Computed values

Migration of the oxygen interstitial in TaB₂ (space group P6/mmm, no. 191) (highest saddle point for diffusion in the (001) plane, O coordinated by 2 B) was studied in DFT-r2SCAN (remark: the real crystal is probably full of vacancies, unlike this ideal one), where its Bader charge of O equals -1.53 e and its Bader volume of O equals 8.0 Å³.

Within rev-vdW-DF2, C occupying a subsurface interstitial site under ferromagnetic Co(0001) (2.1 C nm⁻², minimum-energy site for 2.15 Å ≤ depth ≤ 4.3 Å) is found to have a largest displacement of a host atom of 0.13 Å and a strain energy of the host lattice of 0.42 eV.

Within B3LYP-D4/C-PCM, the second intermediate in the aqueous cleavage of the Si-B bond of SiF3-BH3⁻ (a cluster model of boron-doped silicon) by HF (3 further explicit waters, etchant at 1 mol/L, associative path; at this point: adduct) is found to have a Si-B distance (bond to the leaving group) of 2.149 Å.

Within DFT-r2SCAN, N interstitial at the Si core of the vacancy-type Frank partial in SiC (space group P6₃mc, no. 186) (4H polytype, b = 1/4[0001], line direction ⟨11-20⟩, fault plane (0001), lowest-energy core found, one defect every 12.3 Å along the line) is found to have a distance from N to its nearest atom (in the bulk, charge 0) of 1.38 Å, a Löwdin charge of N (in the bulk, charge 0) of -0.73 e, a Hirshfeld moment of N (in the bulk, charge 0) of 0.10 μB and a relaxation volume (in the bulk, charge 0) of 11.4 Å³.

one C atom on free-standing monolayer 1H-MoS2 with two S vacancies, one in each face and as close as they can be was studied in transition-state theory on r2SCAN+rVV10 (remark: not checked against measurements; only between two bound sites, not for getting free; rough, by a factor of ten or more; no tunnelling), where its log10 of the rate of crossing the barrier through the sheet in s⁻¹ (from where it lands, 25 °C) equals 5.5, its log10 of the prefactor for crossing the barrier through the sheet in s⁻¹ (from where it lands, 25 °C) equals 13.1, its log10 of the rate of crossing the barrier through the sheet in s⁻¹ (from where it lands, 400 °C) equals 9.7 and its log10 of the prefactor for crossing the barrier through the sheet in s⁻¹ (from where it lands, 400 °C) equals 13.1.

a 2-atom Zn cluster on graphene (lowest flat-lying form) was studied in r2SCAN+rVV10, where its shortest Zn-Zn distance within the cluster equals 2.96 Å, its shortest distance to a surface C atom equals 3.45 Å, its net Bader charge on the cluster equals 0.04 e, its net Hirshfeld spin moment on the cluster equals 0.0 μB and its adhesion energy against the free cluster frozen in this shape (positive if bound) equals 0.31 eV.

the GaAs(110)-supported Re_6 cluster (bare support) (most stable structure located, not reacted with the substrate) was studied in r2SCAN+rVV10 (remark: this method missed its lab check; may include a change of the surface itself; a larger cell may hold a lower, longer shape; rests on an intact structure that is metastable against reacting with the surface), where its binding energy per atom against isolated adatoms (positive if bound) equals 1.67 eV, its energy to detach one atom as an isolated adatom equals 3.01 eV, its energy per atom relative to the bulk metal equals 2.46 eV, its binding energy per atom against free atoms (positive if bound) equals 5.50 eV, its energy to split into adsorbed clusters of 4 and 2 atoms equals 3.30 eV and its energy to split into adsorbed clusters of 3 and 3 atoms equals 2.57 eV.

Within DFT-HSE06, a Ta_Zr-Al_Zr pair in baddeleyite (ZrO₂) (lowest-energy configuration for each charge state) (remark: its two charges lie on unlike sites or axes; not checked against measurements) is found to have a transition level above valence band (0/-1) of 4.84 eV, a pressure coefficient of the transition level's height above the valence band (0/-1) of 11 meV/GPa and a pressure coefficient of the transition level's depth below the conduction band (0/-1) of -14 meV/GPa.

One triplet O2 molecule in amorphous-phase Sc₂O₃ (solute at rest in its lowest-energy site in one amorphous cell, centred 1.09 Å from the nearest atom of the solute-free host, minimum solute–host separation r(O–Sc) = 2.15 Å) was studied in r2SCAN+rVV10 (remark: a learned potential made the glass; bonds of the glass change; the search can miss sites where the gas takes an electron or reacts; the gas is partly an ion, which semilocal DFT favours; some of the gas's spin passes to the glass), where its Bader charge of the molecule equals -0.86 e, its share of the free molecule's spin that stays on it equals 0.46, its bond length in the molecule equals 1.347 Å, its largest displacement of an atom of the glass equals 1.41 Å and its strain energy of the glass equals 2.96 eV.

Within DFT-PBEsol, the band of the antisymmetric Si-O stretch of O bonded to two Si (one mode per cell) at the reacting site before the step O-SiMe3* + Sn(NMe2)4 → O-Sn(NMe2)3* + SiMe3(NMe2) (earlier: SiMe3(NMe2) binds at O-H and loses NMe2 as HNMe2) on α-cristobalite SiO2(101) with 4.9 single silanols per nm² (1.6 nm² cell) is found to have a mean length of the stretching bonds of 1.637 Å.

Within r2SCAN+rVV10//rev-vdW-DF2, the reaction W((CH3)3CN)2(N(CH3)2)2(g) + 6 (CH3)3CNH2(g) → W(s) + 12 CH3CH2CH3(g) + 5 N2(g) (remark: this method missed its lab check, putting depositions too far uphill) is found to have an electronic reaction energy of -1.13 eV, a reaction free energy with each gas at 1 bar (200 °C) of -9.32 eV, a reaction free energy with each gas at 1 bar (300 °C) of -10.85 eV and a reaction free energy with each gas at 1 bar (400 °C) of -12.36 eV.

Within r2SCAN on r2SCAN+rVV10 geometries, reacted HCOOH (split into CHO2 (on Y) and H (on O)) on fluorinated bixbyite Y₂O₃(111) surface (3.1 bridging F/nm²) (θ = 0.52 nm⁻²) (remark: other products may be lower) is found to have a shift of the vacuum level by the adsorbate (relative to the adsorbate-free surface) of 0.01 eV.

The recoil ejection of CuH from the surface of H-modified Cu(111) (1.5 H nm⁻² added to the bare surface) (recoil of 4.856 eV along the outward normal given to the entire CuH group with the ligands it shares with neighbours, 9 Cu–Cu and 2 H–Cu surface bonds, Cu 0.96 Å beneath the top atom, cell area 0.66 nm², 0 K, one trajectory) was studied in r2SCAN molecular dynamics, where its greatest force pulling the CuH back equals 1.98 eV/Å, its rise of the CuH at the greatest force equals 1.50 Å, its angle of its flight from the normal (as the CuH comes clear) equals 21 degrees, its kinetic energy of its lateral motion (as the CuH comes clear) equals 0.05 eV, its kinetic energy of its rotation and vibration (as the CuH comes clear) equals 0.00 eV and its kinetic energy of the slab (as the CuH comes clear) equals 0.12 eV.

Within PW6B95-D3(BJ)//ωB97X-D3(BJ), the gas-phase oxidative addition Ru(cod)(CO)2 + CH3CH2I → Ru(C2H5)(cod)I(CO)2 (cod: 1,5-cyclooctadiene) (remark: the same calculation in ωB97M-V missed its lab check on transition metals' reaction enthalpies) is found to have a reaction enthalpy at 298 K of -136.5 kJ/mol.

Within LC-ωPBE-D3(BJ)/SMD//B3LYP-D4, H₂O₂/HF-mediated oxidation of the Ge-Ge bond of GeH₂(GeH₃)-GeH₃ (cluster model for Ge) in water (microsolvated by 3 additional waters, 1 M etchant with its components preassociated, oxidation in a single step) (remark: this method missed its lab check; the change with temperature is unreliable; B3LYP-D4 and ωB97M-V disagree, so the saddle may be misplaced; ωB97M-V's barriers for Ge and SiGe are far above those from measured etch rates) is found to have a log10 of the Eyring rate per bond in s⁻¹ (80 °C, 1 mol/L of preassociated etchant) of -16.9.

Within r2SCAN+rVV10//rev-vdW-DF2, SiBr on Si-precovered (17.7 nm⁻²), Si-terminated Mo₃Si(110) (periodic surface cell of 1.35 square nanometres) (remark: the same calculation in rev-vdW-DF2 missed its lab check on clean surfaces; the surface itself rearranges; the search may have missed a lower arrangement of the layer) is found to have a formation energy (against SiH4(g), HBr(g) and H2(g)) of -1.67 eV and a change in adsorption energy from the clean surface (positive if weaker) of -0.08 eV.